DFT results

[RPBE at r2SCAN's lattice] C [Fd-3m], substitutional N paired with substitutional O, Cs geometry, charge q = -1: mean distance from O to 2 C neighbours (for the defect's O) = 1.383 Å, mean distance from N to 3 C neighbours (for the defect's N) = 1.447 Å